First-principles data

HfPd3 in R-3m, (0001) surface, 4.6 Å film by LDA -> mean density of states in a window of roughly ±0.2 eV centred on E_F 0.595 states/eV per atom
CuAgMg4 (100) in I422, 6.5 Å thick layer by r2SCAN+rVV10 (remark: doubtful) -> mean density of states in a window of roughly ±0.2 eV centred on E_F 0.415 states/eV per atom
SnInCu2 (001) in Pmmn, 14.3 Å thick layer by HSE06 -> mean density of states in a window of roughly ±0.2 eV centred on E_F 0.305 states/eV per atom
AlCo2Zr2 (100) in P4/mbm, 6.9 Å thick layer by PBEsol -> mean density of states in a window of roughly ±0.2 eV centred on E_F 0.822 states/eV per atom
Zn2CuAg in R-3m by SOGGA -> mean density of states in a window of roughly ±0.2 eV centred on E_F 0.270 states/eV per atom, Fermi velocity averaged over the Fermi surface 11.10 10⁵ m/s
Pd5Rh (101) in P4/mmm, 8.0 Å thick layer by PBEsol -> mean density of states in a window of roughly ±0.2 eV centred on E_F 2.184 states/eV per atom
IrSb in P63/mmc by PBEsol -> mean density of states in a window of roughly ±0.2 eV centred on E_F 0.477 states/eV per atom, Fermi velocity averaged over the Fermi surface 7.464 10⁵ m/s
PdV (110) in Pnma, 3.9 Å thick layer by HSE06 -> mean density of states in a window of roughly ±0.2 eV centred on E_F 0.621 states/eV per atom
Sn6PdPt2 (10-10) in P-3m1, 11.8 Å thick layer by LDA -> mean density of states in a window of roughly ±0.2 eV centred on E_F 0.480 states/eV per atom
CuYP (110) in I41md, 6.9 Å thick layer by r2SCAN+SOC -> mean density of states in a window of roughly ±0.2 eV centred on E_F 0.425 states/eV per atom
Ga2PtMgSr (100) in Imm2, 6.5 Å thick layer by r2SCAN -> mean density of states in a window of roughly ±0.2 eV centred on E_F 0.567 states/eV per atom
Mn2VNb (110) in P4/mmm, 8.3 Å thick layer by LDA -> mean density of states in a window of roughly ±0.2 eV centred on E_F 0.908 states/eV per atom, spin polarisation of the electronic states near the Fermi level -8.53 %, maximum site-projected spin moment 0.799 μB